DFT-HSE06 gives a diamond-cubic Ge(001) slab (space group Fd-3m, #227) (H-capped slab of thickness 13.0 Å) a calculated VBM–CBM gap of 1.41 eV.

DFT-r2SCAN predicts that a tetragonal LaNi<sub>2</sub>SiSn(100) slab (space group I4mm, #107) (4.3 Å thick) has a calculated VBM–CBM gap of 0.00 eV.

rSCAN predicts that the neutral V<sub>Pt</sub> defect in cubic CuNiPt (space group F-43m, #216) (supercell of 24 atoms) (remark: doubtful) has a D(E) averaged from about 0.4 eV below to about 0.4 eV above E<sub>F</sub> of 1.004 states/eV per atom and an electron spin polarization in an energy window around E<sub>F</sub> of -58.57 %.

DFT-PBE gives a slab cut parallel to the (100) plane of Co<sub>5</sub>Fe<sub>2</sub> (~8 Å thick ({310} of the parent cubic lattice), outermost Fe replaced by Ru) a D(E) averaged from about 0.2 eV below to about 0.2 eV above E<sub>F</sub> of 1.306 states/eV per atom, an electron spin polarization in an energy window around E<sub>F</sub> of -48.60 % and a maximum spin magnetic moment on a single atom of 2.644 μ_B.